First-principles data

Task: estimate the r2SCAN molecular dynamics result for the recoil ejection of Si from the surface of pristine Si(100) in the p(2×2) asymmetric-dimer structure (kick along the outward normal to the Si atom, which has 4 Si-Si bonds to the surface and lies 1.46 Å below the highest atom, 1.18 nm² cell at 0 K, one trajectory after a recoil of 10.49 eV).
Answer: force pulling the Si atom back toward the surface at 6.46 fs 3.78 eV/Å, force pulling the Si atom back toward the surface at 13.54 fs 3.42 eV/Å, force pulling the Si atom back toward the surface at 20.03 fs 2.29 eV/Å, force pulling the Si atom back toward the surface at 28.39 fs 1.55 eV/Å, force pulling the Si atom back toward the surface at 37.37 fs 1.71 eV/Å and force pulling the Si atom back toward the surface at 47.3 fs 1.99 eV/Å